Calculated properties

1. O at the Σ13 symmetric tilt grain boundary of bcc Mo with boundary plane (510) and tilt axis [001], one impurity atom per 0.76 nm²: RPBE (remark: only its sign in r2SCAN was checked against measurements) Rice-Wang change in the work of separation per solute atom (negative if embrittling) (solute at its most stable site on either fracture surface) -1.75 eV
2. Cu at the hcp Ru Σ7 (21-30)[0001] symmetric tilt GB, one impurity atom per 0.61 nm²: DFT (PBEsol) (remark: only its sign in r2SCAN was checked against measurements; the host has moments that may be an artifact) Rice-Wang change in the work of separation per solute atom (negative if embrittling) (solute left where the cleavage finds it) -0.67 eV
3. Cl at the fcc Cu Σ9 (114)[1-10] symmetric tilt GB, one impurity atom per 1.08 nm²: DFT (PBEsol) (remark: only its sign in r2SCAN was checked against measurements) Rice-Wang change in the work of separation per solute atom (negative if embrittling) (solute at its most stable site on either fracture surface) -3.32 eV
4. interstitial C at the metastable form of the Σ5 (310)[001] symmetric tilt grain boundary in θ-CuAl2, one impurity atom per 0.91 nm²: RPBE (remark: not checked against measurements; a lower structure may exist) Rice-Wang change in the work of separation per solute atom (negative if embrittling) (solute left where the cleavage finds it) 0.05 eV
5. Si at an Al site of the [1-10] Σ3 (112) symmetric tilt grain boundary in ordered L1_2 Al₃Sc, one impurity atom per 1.64 nm²: RPBE (remark: not checked against measurements; the cut leaves faces that lie above the crystal's plain ones) Rice-Wang change in the work of separation per solute atom (negative if embrittling) (solute at its most stable site on either fracture surface) -0.25 eV
6. boron impurity at the CSL Σ3 (111)[1-10] symmetric tilt boundary in face-centred cubic iridium, one impurity atom per 0.77 nm²: DFT (r2SCAN) (remark: only its sign was checked against measurements) Rice-Wang change in the work of separation per solute atom (negative if embrittling) (solute at its most stable site on either fracture surface) -1.37 eV, change in the work of separation per area (solute at its most stable site on either fracture surface) -0.29 J/m²
7. Cu substituting for Mo at the (211) twin boundary in C11b MoSi2, one solute atom per 0.85 nm²: DFT (PBEsol) (remark: not checked against measurements) Rice-Wang change in the work of separation per solute atom (negative if embrittling) (solute at its most stable site on either fracture surface) -1.76 eV
8. interfacial B at coincident Mo(110)/TiN(001), A = 0.84 nm² per solute, coincidence lattice of 12:10 surface meshes, azimuthal rotation 26.2°, TiN strained by -1.9% and -4.1%: DFT (r2SCAN) (remark: this method missed its lab check; an idealized interface, with no sites tried inside the TiN; the fracture surfaces are metastable) Rice-Wang change in the work of separation per solute atom (negative if embrittling) (solute on the Mo fracture surface) 1.07 eV, change in the work of separation per area (solute on the Mo fracture surface) 0.20 J/m²
9. interstitial B at the Σ11 (113)[1-10] symmetric tilt grain boundary in fluorite CoSi2, one solute atom per 0.94 nm²: RPBE (remark: not checked against measurements; the fracture surfaces are metastable) Rice-Wang change in the work of separation per solute atom (negative if embrittling) (solute left where the cleavage finds it) 0.39 eV
10. Co→Ru substitution (Co in place of Ru) at the Σ3 (112)[1-10] symmetric tilt GB in CsCl-structure RuAl, one impurity atom per 0.87 nm²: DFT (r2SCAN) (remark: not checked against measurements; the host has moments that may be an artifact) Rice-Wang change in the work of separation per solute atom (negative if embrittling) (solute at its most stable site on either fracture surface) -0.58 eV, change in the work of separation per area (solute at its most stable site on either fracture surface) -0.11 J/m², free-surface segregation energy from a substitutional site in bulk RuAl (negative if bound) (solute at its most stable site on either fracture surface) -0.70 eV
11. Mg-for-Si substitution at the (110) twin interface in MnP-type NiSi, one impurity atom per 0.68 nm²: DFT (r2SCAN) (remark: not checked against measurements; the fracture surfaces are metastable) Rice-Wang change in the work of separation per solute atom (negative if embrittling) (solute left where the cleavage finds it) -0.31 eV, change in the work of separation per area (solute left where the cleavage finds it) -0.07 J/m², free-surface segregation energy from a substitutional site in bulk NiSi (negative if bound) (solute left where the cleavage finds it) -0.71 eV
12. Al solute at the Σ5(310)[001] STGB in fcc Rh, one impurity atom per 0.91 nm²: DFT (r2SCAN) (remark: only its sign was checked against measurements) Rice-Wang change in the work of separation per solute atom (negative if embrittling) (solute at its most stable site on either fracture surface) -0.24 eV, change in the work of separation per area (solute at its most stable site on either fracture surface) -0.04 J/m²
13. B on the Si site at the (103)[010] symmetric tilt grain boundary in C11b WSi₂, one impurity atom per 1.00 nm²: RPBE (remark: not checked against measurements) Rice-Wang change in the work of separation per solute atom (negative if embrittling) (solute at its most stable site on either fracture surface) -0.27 eV
14. P substituting for Al at the metastable form of the coincidence interface of RuAl(110) with O-terminated α-quartz SiO2(0001), A = 1.26 nm² per solute, coincidence lattice of 10:6 surface meshes, azimuthal rotation 0°, SiO₂ strained by 1.1% and -1%: DFT (r2SCAN) (remark: this method missed its lab check; an idealized interface, with no sites tried inside the SiO2; the partner has distorted; the clean interface may be only metastable; may not be fully relaxed; the host has moments that may be an artifact; the interface was relaxed in a higher electronic state; the conductor would break within itself first; the fracture surfaces are metastable; the bare oxygen-rich face may have a lower form) Rice-Wang change in the work of separation per solute atom (negative if embrittling) (solute on the RuAl fracture surface) -0.35 eV, change in the work of separation per area (solute on the RuAl fracture surface) -0.04 J/m²
15. Mn-segregated Mo(110)/3C-SiC(111) coincidence interface, Si-terminated, A = 0.84 nm² per solute, coincidence lattice of 6:5 surface meshes, azimuthal rotation 19.5°, SiC strained by 2.3% and 0.2%: DFT (r2SCAN) (remark: this method missed its lab check; an idealized interface, with no sites tried inside the SiC; includes a transfer of charge that parted faces wouldn't have) Rice-Wang change in the work of separation per solute atom (negative if embrittling) (solute on the SiC fracture surface) -0.06 eV, change in the work of separation per area (solute on the SiC fracture surface) -0.01 J/m²
16. S at the Ir(111)/TiN(111) coincidence interface with N-terminated TiN, A = 1.02 nm² per solute, coincidence lattice of 16:13 surface meshes, azimuthal rotation 13.9°, TiN strained by 0.8% and 0.8%: DFT (r2SCAN) (remark: this method missed its lab check; an idealized interface, with no sites tried inside the TiN) Rice-Wang change in the work of separation per solute atom (negative if embrittling) (solute on the Ir fracture surface) -2.41 eV, change in the work of separation per area (solute on the Ir fracture surface) -0.38 J/m²